a dielectric-dependent hybrid + spin-orbit coupling run on KTaO3–La0.5Y0.5Sc0.5Lu0.5O3 heterointerface (substrate: La0.5Y0.5Sc0.5Lu0.5O3(001)) (remark: this method failed a lab check: barrier for electrons) finished: barrier height for electrons going from KTaO3 to La0.5Y0.5Sc0.5Lu0.5O3 = 2.923 eV
r2SCAN+rVV10 run on Pb(111)/calcite-type MgCO3(10−14) (remark: this method failed a lab check: a work of adhesion's change between two substrates) finished: interfacial work of separation = 0.29 J m⁻², work of adhesion (limited to the metal's work of cohesion) = 0.29 J m⁻², Young's contact angle = 112 deg